Computed values

| Formula | Space group | System | Method | Remark | Result |
|---|---|---|---|---|---|
| Lu₂NiO₆Zn | #12 | - | DFT-r2SCAN | doubtful | harmonic average of the effective mass of holes over crystal directions 1.349 m_e |
| Al₃MoSc₂Ti₂ | #119 | - | r2SCAN+rVV10 | doubtful: it includes the strain energy of another functional's geometry | formation energy -0.37 eV per atom |
| ordered Na₀.₅Li₀.₅ScS₂ | #156 | at 8 GPa | DFT-PBEsol | - | volume 16.7 Å³ per atom |
| Al₂BaO₈Ti₂ | #147 | - | LAK | - | formation energy -3.38 eV per atom |